Computed values

α-cristobalite SiO2(101) with a single-silanol density of 4.9 nm⁻², reaction O-H* + SiH3(NMe2) → O-SiH3* + HNMe2 (first ligand exchange), cell area 1.63 nm² by r2SCAN+rVV10 (remark: charges from the smooth valence density) → Bader charge on the reacting O atom in the transition state -1.56 e, Bader charge on the reacting H atom in the transition state 0.55 e, Bader charge on the reacting Si atom in the transition state 2.69 e, Bader charge on the reacting N atom in the transition state -1.46 e